- Bi2Pd2Sr (P-1, no. 2), neutral Sr-on-Bi antisite defect (SrBi) (4-fold site), 30 atoms per supercell: optB88-vdW density of states within about 0.4 eV of the Fermi energy 0.467 states/eV per atom
- Mg4As3 (I-43d, no. 220), Ag incorporated on the Mg sublattice (AgMg), 1 out of 16: r2SCAN+rVV10 density of states within about 0.4 eV of the Fermi energy 0.081 states/eV per atom
- ordered Sr0.5Ca0.5Pd2Sn (P-6m2, no. 187), Ga incorporated on the Sn sublattice (GaSn), 1 out of 8: PBEsol density of states within about 0.4 eV of the Fermi energy 0.482 states/eV per atom
- IrMoNbZr (F-43m, no. 216), Sn incorporated on the Nb sublattice (SnNb), with 12.5% tin: r2SCAN+SOC density of states within about 0.4 eV of the Fermi energy 0.320 states/eV per atom
- Zn4Au3RhLa2 (P-4m2, no. 115), neutral Rh-on-Au antisite defect (RhAu) (4-fold site), 30 atoms per supercell: r2SCAN density of states within about 0.4 eV of the Fermi energy 0.539 states/eV per atom
- Al4NiPt2Ru (I4/mmm, no. 139), neutral Ni-on-Ru antisite defect (NiRu), 32 atoms per supercell: r2SCAN density of states within about 0.4 eV of the Fermi energy 0.365 states/eV per atom
- Al2CuPt2 (P4/mbm, no. 127): vdW-DF-cx density of states within about 0.4 eV of the Fermi energy 0.250 states/eV per atom
- RhPdSrGe2 (P4/nmm, no. 129), neutral Ge-on-Pd antisite defect (GePd), 30 atoms per supercell: r2SCAN density of states within about 0.4 eV of the Fermi energy 0.357 states/eV per atom
- Rh6PtRu17 (C2, no. 5): BLYP density of states within about 0.4 eV of the Fermi energy 0.989 states/eV per atom
- CsCl-type RuSi (Pm-3m), Cu substituting for Ru, 1 in 16: HSE06 density of states within about 0.4 eV of the Fermi energy 0.163 states/eV per atom
- ZnCu3 (C2/m, no. 12), neutral vacant Zn site (VZn), 32 atoms per supercell: PBEsol density of states within about 0.4 eV of the Fermi energy 0.281 states/eV per atom
- GaAg14Ge (Amm2, no. 38), neutral Ga self-interstitial (Ga_{i}), 32 atoms per supercell: r2SCAN density of states within about 0.4 eV of the Fermi energy 0.244 states/eV per atom
- ZnCu3Te4 (P-43m, no. 215): r2SCAN+D4 density of states within about 0.4 eV of the Fermi energy 0.560 states/eV per atom
- La8SbP3Te4 (R-3m, no. 166), neutral Sb-on-Te antisite defect (SbTe) (site 2 of 2), 32 atoms per supercell: PBEsol density of states within about 0.4 eV of the Fermi energy 0.407 states/eV per atom
- VMoS3Se, I incorporated on the S sublattice (I_{S}) (site 2 of 3) in a sheet, with 16.7% iodine: r2SCAN+SOC density of states within about 0.4 eV of the Fermi energy 0.362 states/eV per atom
- Ir3AgLa2Ge4 (C222, no. 21), Ni incorporated on the Ir sublattice (NiIr) (4-fold site), 1 out of 9: r2SCAN density of states within about 0.4 eV of the Fermi energy 0.562 states/eV per atom
- In2SbSe (P4/mmm, no. 123): r2SCAN-L density of states within about 0.4 eV of the Fermi energy 0.321 states/eV per atom
- Co4FeCuSe8 (I-4m2, no. 119), neutral Fe-on-Co antisite defect (FeCo), 28 atoms per supercell: HSE06 (remark: not the ground state) density of states within about 0.4 eV of the Fermi energy 0.210 states/eV per atom, spin polarization near the Fermi level 21.68 %, net spin magnetic moment per cell 7.135 μ_B, largest on-site spin moment 3.349 μ_B
- BaCaCu2Si2 (P-3m1), Sb substituting for Si, 1 in 8: MS-B86bl (remark: doubtful) density of states within about 0.4 eV of the Fermi energy 0.507 states/eV per atom
- InHg10Ba3 (C2/m, no. 12), Au incorporated on the Hg sublattice (AuHg) (10-fold site), 1 out of 20: r2SCAN+SOC density of states within about 0.4 eV of the Fermi energy 0.489 states/eV per atom
- Cu2YO4 (I4_1/a, no. 88), Lu incorporated on the Y sublattice (LuY), 1 out of 4: r2SCAN density of states within about 0.4 eV of the Fermi energy 0.234 states/eV per atom, spin polarization near the Fermi level 88.67 %, net spin magnetic moment per cell 4 μ_B, largest on-site spin moment 0.376 μ_B
- RuTa2 (P-3m1, no. 164), Au incorporated on the Ru sublattice (AuRu), 1 out of 12: BEEF-vdW density of states within about 0.4 eV of the Fermi energy 0.608 states/eV per atom
- YScCu2Ga2 (P-3m1), Zr substituting for Sc, 1 in 6: r2SCAN+SOC density of states within about 0.4 eV of the Fermi energy 0.488 states/eV per atom
- ζ′-Au5Sn, Re at the Sn position, sublattice concentration 1/4: AM05 density of states within about 0.4 eV of the Fermi energy 0.434 states/eV per atom
- Y8GeAs3Te3 (R-3m, no. 166): HSE06 density of states within about 0.4 eV of the Fermi energy 0.351 states/eV per atom
- Mo3Nb3CN5 (P3m1, no. 156), B incorporated on the C sublattice (BC), 1 out of 4: PBEsol density of states within about 0.4 eV of the Fermi energy 0.435 states/eV per atom
- AgAuZr2 (P4mm, no. 99), neutral Zr-on-Au antisite defect (ZrAu), 32 atoms per supercell: r2SCAN+SOC density of states within about 0.4 eV of the Fermi energy 0.641 states/eV per atom
- Al3Zn4 (P6_3/m, no. 176): MS2 density of states within about 0.4 eV of the Fermi energy 0.353 states/eV per atom
- Zn11NiHf (P-1, no. 2), neutral vacant Zn site (VZn) (next to 2 Ni and 8 Zn), 26 atoms per supercell: vdW-DF2 density of states within about 0.4 eV of the Fermi energy 0.370 states/eV per atom
- Zr4NbN4 (I4/m), neutral Zr interstitial, 36-atom cell: LDA density of states within about 0.4 eV of the Fermi energy 0.374 states/eV per atom
- Ag4YMg6 (P-6m2, no. 187), Li incorporated on the Mg sublattice (LiMg) (4-fold site), 1 out of 18: HSE06 density of states within about 0.4 eV of the Fermi energy 0.366 states/eV per atom
- Co4RhNb (F-43m, no. 216): r2SCAN density of states within about 0.4 eV of the Fermi energy 1.025 states/eV per atom, spin polarization near the Fermi level -60.48 %, largest on-site spin moment 1.778 μ_B